First-principles data

- (2×2)-O_hcp/Ru(0001) at θ_O = 0.25, surface Ru atom (bonded to O and 9 Ru, and to Cl of the adsorbate; 1.1 Å below the adsorbate-free surface's top heavy atom; one of 2 alike) beside intact adsorbed TaCl5, at a coverage of 0.99/nm²: r2SCAN+rVV10 bond distance R(Ru–O) 2.02 Å, smallest bond length d(Ru–Ru) 2.58 Å, longest Ru–Ru bond 2.85 Å, surface–adsorbate Ru–Cl bond length 2.49 Å